{"formula": "N on O's site with added H near the interface of amorphous SiO2 on β-Ga2O3(-201)", "case": "distance into β-Ga2O3 from interface 1: 3.1 Å", "xc": "hybrid DFT (HSE06)", "remark": "one site in one model; shallow levels aren't counted; the passivant doesn't stay bonded at the defect", "stable charge with the Fermi level at the VBM of β-Ga2O3 [e]": 2, "stable charge with the Fermi level at the CBM of β-Ga2O3 [e]": 0.00}
{"formula": "V_O near the a-Al2O3/β-Ga2O3(-201) interface", "case": "β-Ga2O3 side of interface 1, 3.3 Å deep, site bound to 3 Ga atoms", "xc": "HISS", "remark": "one site in one model; shallow levels aren't counted", "stable charge with the Fermi level at the VBM of β-Ga2O3 [e]": 2, "stable charge with the Fermi level at the CBM of β-Ga2O3 [e]": 0.00}